Calculated properties

compound	case	method	remark	result
one Ti atom filling a single Mo vacancy 1.1 Å beneath the Si-terminated (112) facet of tetragonal-phase MoSi$_{2}$	-	BEEF-vdW on rescaled rev-vdW-DF2 geometries	the same calculation in rev-vdW-DF2 missed its lab check on pure metals	formation energy of substitutional Ti on the Mo site (referenced to the elemental solids) 0.02 eV; energy of segregation from the corresponding site 5.0 Å deep to this site (negative if favorable) -0.43 eV
gaseous B(NMe3)	name: (trimethylamine)boron	binary-encounter-Bethe (BEB) theory on Hartree-Fock orbitals with an ωB97M-V threshold	not checked against measurements	⟨σ$_{ion}$ v⟩ for Maxwellian electrons at kT_e = 2 eV 2.6e-15 m³/s; ⟨σ$_{ion}$ v⟩ for Maxwellian electrons at kT_e = 3 eV 9.4e-15 m³/s; ⟨σ$_{ion}$ v⟩ for Maxwellian electrons at kT_e = 5 eV 3.3e-14 m³/s; ⟨σ$_{ion}$ v⟩ for Maxwellian electrons at kT_e = 10 eV 1.2e-13 m³/s
gaseous RhCp(PMe3)	name: (cyclopentadienyl)(trimethylphosphine)rhodium	r²SCAN-D4//ωB97X-D3(BJ)	not checked against measurements	negative-ion vertical detachment energy 0.98 eV
reaction Ni(CO)4(g) + Al(CH3)3(g) → NiAl(s) + 3/2 C2H6(g) + 4 CO(g)	-	ωB97M(2) with measured sublimation enthalpies and rev-vdW-DF2's formation energy of the solid	the same calculation in ωB97M-V missed its lab check	heat of reaction at 298 K (ΔH) 2.00 eV
silicon vacancy defect on the (111)-oriented surface of CsCl-type RuSi terminated by Si atoms	bulk-truncated surface, most stable termination	PBEsol + transition-state theory with r²SCAN vibrations	the same calculation in r2SCAN missed its lab check on pure metals' adatoms; this ideal face wouldn't be stable in equilibrium	log₁₀(D$_{d}$ / cm² s⁻¹) at 300 °C -6.9; base-10 logarithm of the surface mass-transport coefficient δD in cm³ s⁻¹ at 100 °C, stoichiometric material -40.2; base-10 logarithm of the surface mass-transport coefficient δD in cm³ s⁻¹ at 300 °C, stoichiometric material -29.2; base-10 logarithm of the surface mass-transport coefficient δD in cm³ s⁻¹ at 400 °C, stoichiometric material -26.2
Ru(0001), with a full layer of H in fcc hollows	N atom (in C8H25N4Ti, which has no bond to the surface; bonded to H, 2 C and Ti) of reacted Ti(NMe2)4 (turned into C8H25N4Ti (with H from the slab, with no bond to the surface)), coverage 0.99 per nm²	r²SCAN on r²SCAN+rVV10 geometries	other products may be lower	N Bader charge (ground state) -1.23 e
amorphous SiO$_{2}$ with 4.1 OH/nm²	WCl5 adsorbed on a full inhibitor layer of (dimethylamino)trimethylsilane (bound by SiMe3(NMe2) + H* → SiC3H9* + C2H7N; 2.8 per nm²), less one molecule per cell,, surface cell area 1.45 nm²	optB88-vdW//r²SCAN+rVV10	not checked against measurements; one patch of a glass that a learned potential made; the slab has a lower form	molecular adsorption energy (negative if bound) -0.94 eV
initially bare Al(111), after adsorbing 1.2 Cl per nm²	removal of one surface atom as AlCl(g), 0.83 nm² cell	RPBE//r²SCAN+rVV10	not checked against measurements; an upper bound	energy required for removal at the least strongly held site found, any ligands being taken from the surface 1.88 eV
Mg and Zr co-doped wurtzite AlN (16.7% and 16.7% of cation sites, respectively)	(0001) film, -3% epitaxial strain, one Al$_{32}$Mg$_{8}$Zr$_{8}$N$_{48}$ SQS supercell	r²SCAN+rVV10	not checked against measurements	static relative permittivity ε$_{r}$ normal to c at constant strain 9.35; c-axis static dielectric constant, strain-clamped 11.61
Pt(111) (clean surface)	MoOCl4 adsorbed, lateral cell area 1.07 nm², under 10 Pa of gas	transition-state theory on rev-vdW-DF2//r²SCAN+rVV10	this method missed its lab check on desorption; its electronic state is in doubt	log10 of the equilibrium fractional coverage by the intact molecule at 250 °C, ignoring reactions 0.0
[Au(H$_{2}$O)$_{4}$]³⁺ + C$_{2}$H$_{3}$O$_{2}$⁻ ⇌ [Au(C$_{2}$H$_{4}$O$_{2}$)(OH)(H$_{2}$O)$_{2}$]²⁺ + H$_{2}$O in water	ligand, in any protonation state: acetate	r²SCAN-D4/SMD//B3LYP-D4 with no outer waters	the same calculation in ωB97M-V/SMD missed its lab check; the method's mean absolute error on like measurements is 8.8 log units	log10 of the stability constant at 25 °C 30.2
bare Si(001)-2×1	band of the bend of SiH bonded to three Si (2 modes per cell) at the reacting site after the step SiH3Cl(g) → SiH2Cl* + H* (at the two atoms of one dimer (bare Si and bare Si)), 2.4 nm² surface cell	rev-vdW-DF2	the product may have lower forms	intensity-weighted band centre (harmonic) 592 cm^-1